Mn₄Rh₃Pt (P4/mmm) | r2SCAN (remark: the crystal is unstable) | reaction energy for releasing solid Mn 0.80 eV per Mn atom